- OsSbP (Pmn21): DFT (r2SCAN) total magnetic moment per atom 0.00 μB/atom
- Cu3Pd2O5 (P42/m): DFT (r2SCAN) total magnetic moment per atom 0.00 μB/atom
- Ca4U2O9 (P-3c1): DFT (r2SCAN) total magnetic moment per atom 0.00 μB/atom
- Bi2IBr (C2/m): r2SCAN+rVV10 total magnetic moment per atom 0.00 μB/atom
- KNaSO4 (Cc): DFT (r2SCAN) total magnetic moment per atom 0.00 μB/atom
- AgBe2(BO3)F2 (R32): DFT (r2SCAN) total magnetic moment per atom 0.00 μB/atom
- KH2PO3S (Cm): r2SCAN0 total magnetic moment per atom 0.00 μB/atom
- Ba2BeF6 (I4/mmm): r2SCAN0 total magnetic moment per atom 0.00 μB/atom
- LuRhI (P-3m1): r2SCAN+rVV10 total magnetic moment per atom 0.00 μB/atom
- NaLaMn2O6 (R32): r2SCAN+U total magnetic moment per atom 0.00 μB/atom
- HgSb2O6 (P-31m): DFT (r2SCAN) total magnetic moment per atom 0.00 μB/atom
- Cu2GeTe3 (Imm2): r2SCAN+rVV10 total magnetic moment per atom 0.00 μB/atom